compound; space group; case; method; remark; result; observed
hexagonal ZnO; P6_3mc; N_O defect, Wyck. 2b, frac. coords. 1/3 2/3 0.96; HSE06 hybrid DFT; -; "charge-state transition level (0/-) referenced to the VBM 1.45 eV; charge-state transition level (0/-) under the CBM 0.98 eV"; ZnO (wurtzite, P63mc): defect level above the valence band = 209 meV (for N, acceptor, bulk ZnO, DAP photoluminescence)
rhombohedral K2Cd(SeO3)2; R-3m; H_i defect; DD-RSH-CAM; -; "charge-state transition level (+/-) referenced to the VBM 4.79 eV; charge-state transition level (+/-) under the CBM 2.77 eV"; -
trigonal Mg2ZnP2; P3m1; Al_Mg defect, at (0, 0, 0), Wyckoff 1a; r²SCAN with HSE06 band edges; -; "charge-state transition level (+/0) referenced to the VBM 1.64 eV; charge-state transition level (+/0) under the CBM 0.01 eV"; -
orthorhombic BaSi2O2N2; Pbcn; v_Si defect; HSE06 hybrid DFT; -; "charge-state transition level (2-/4-) referenced to the VBM 3.10 eV; charge-state transition level (2-/4-) under the CBM 1.33 eV"; -
2H-WSe2; -; W_Se defect; r²SCAN+rVV10 with HSE06 band edges; further charges may be stable; "charge-state transition level (+/0) referenced to the VBM 0.70 eV; charge-state transition level (+/0) under the CBM 0.80 eV; charge-state transition level (0/-) referenced to the VBM 1.07 eV; charge-state transition level (0/-) under the CBM 0.43 eV"; -
A-La2O3; -; Hf_La defect; HSE06 hybrid DFT; -; "charge-state transition level (+/-) referenced to the VBM 4.89 eV; charge-state transition level (+/-) under the CBM 0.41 eV"; -
BiAsO4; P21/c; Sn on Bi's site; HSE06 hybrid DFT; -; "charge-state transition level (+/-) referenced to the VBM 2.49 eV; charge-state transition level (+/-) under the CBM 2.33 eV"; -
kesterite Ag2ZnGeSe4; -; Zn_Ge defect; HSE06 hybrid DFT; further charges may be stable; "charge-state transition level (-/2-) referenced to the VBM 0.65 eV; charge-state transition level (-/2-) under the CBM 0.60 eV"; -